Ge₄Se₃S (P-1, No. 2), Pd interstitial, ordered phase of the alloy / DD-RSH-CAM / nearest-neighbour Pd–S distance, charge state +2: 2.36 Å / nearest-neighbour Pd–Ge distance, charge state +1: 2.36 Å / nearest-neighbour Pd–S distance, charge state 0: 2.30 Å